Computed values

[r²SCAN] CaPtSi in Pnma, (010) surface, 4.3 Å film (remark: doubtful): work function = 2.75 eV
[r²SCAN] Ga2Te5 in I4/m, Al substituting for Ga, 1 in 16: lattice constant a = 8.151 Å, lattice constant c = 6.920 Å, mean distance from the doped site to its 4 nearest neighbours = 2.649 Å, change in volume per atom = 0.094 %
[HSE06+D3(BJ)] Hf3TaS4Se4 in Cm, No. 8, neutral Se vacancy (VSe) (site 1 of 4), 24-atom supercell, referenced to the pure elements (remark: doubtful: it includes the strain energy of another functional's geometry): formation energy = 4.30 eV
[GGA-PBEsol] AgAuSn in F-43m, neutral Ag vacancy, 24-atom cell: density of states within about 0.4 eV of the Fermi level = 0.396 states/eV per atom
[PET-OMat-S (machine-learned potential)] Pb6Se5 (lead selenide) in C2/m, No. 12, Ga replacing Pb (GaPb) (site 2 of 2), substitution level 1/18: substitution energy = 0.25 eV
[AM05] La2ZrO5 in Cmcm, neutral O vacancy (next to 3 La and 1 Zr), 32-atom cell, from the pure elements (remark: doubtful: it includes the strain energy of another functional's geometry): formation energy = 6.58 eV
[GGA-PBEsol] Zr5C4N in Immm, No. 71: elastic Debye temperature = 726.4 K
[r²SCAN] Ba2VO4 in I4/mmm, (001) surface, 19.9 Å film: magnetic moment = 0.14 μB/atom
[GGA-PBEsol] ordered Y2Se2.5Te0.5 in C2/m, No. 12, neutral Se vacancy (VSe) (site 2 of 3), 30-atom supercell, referenced to the pure elements: formation energy = 2.74 eV
[HSE06+D3] Hf4ZrS8Te2 in C2/m, No. 12, atomically thin sheet, layer count 1: calculated band gap = 0.66 eV
[SOGGA] Cs4HBr3 in Cmmm, No. 65, neutral Br vacancy (VBr) (site 1 of 2), periodic cell with 32 atoms: net spin moment of the cell = 1.002 μB, largest spin moment on one atom = 0.009 μB
[SevenNet-l3i5 (machine-learned potential)] Sc-Hf-Zn compound ScHfZn2 in P4/mmm, No. 123: formation energy = -0.30 eV/atom
[SCAN] TiCu2Al in Fm-3m, V substituting for Ti, 25% V (remark: doubtful): net spin moment of the cell = 2.506 μB
[r²SCAN] cubic tungstia, Cu replacing W (CuW), substitution level 1/8: lattice constant a = 3.800 Å, mean distance from the doped site to its 6 nearest neighbours = 1.938 Å, change in volume per atom = 0.286 %
[optB88-vdW] Hf8Ni4As3P in Cm, No. 8: density of states within about 0.4 eV of the Fermi level = 0.671 states/eV per atom
[GGA-PBEsol] Mg2RhAu in P4/mmm: lowest optical phonon at the zone centre (negative if imaginary) = 111.8 cm⁻¹